BiIn₃Te₆ (P3m1) / r2SCAN+rVV10 / density: 6.36 g/cm³ / energy above competing phases: 22 meV/atom / cohesive energy: 2.91 eV/atom
Hg₂O₅Zn₃ (C2) / r2SCAN+rVV10 / density: 7.99 g/cm³ / energy above competing phases: 56 meV/atom / cohesive energy: 3.20 eV/atom
zirconium oxynitrate (ZrO(NO₃)₂) (C2/c) / r2SCAN+rVV10 / density: 2.89 g/cm³ / energy above competing phases: 48 meV/atom / cohesive energy: 4.82 eV/atom
Mg₃O₅Te (P1̄) / r2SCAN+rVV10 / density: 4.47 g/cm³ / energy above competing phases: 114 meV/atom / cohesive energy: 4.80 eV/atom